Formula, Symmetry, Case, Functional, Distance between Cl and its closest neighboring atom in the bulk [Å], Löwdin atomic charge on Cl (bulk) [e]
Ta, "Im-3m, No. 229", "chlorine interstitial at an edge dislocation with Burgers vector b = 1/2⟨111⟩, slip vector 1/2⟨111⟩ on (110), line sense along ⟨112⟩, one defect per 8.0 Å of dislocation length", PBEsol, 2.21, 0.55